Calculations on trigonal Zr2OsCu2Al [No. 164] with r2SCAN yield a magnetization M of 0.0 μ_B/atom.
Calculations on orthorhombic Hf2Ga3 [No. 43] with PBE yield a magnetization M of 0.0 μ_B/atom.
With LDA, we obtain for monoclinic PbHgF4 [No. 11] a magnetization M of 0.0 μ_B/atom.
Calculations on cubic Ce3Sn [No. 221] with r2SCAN yield a magnetization M of 1.2 μ_B/atom.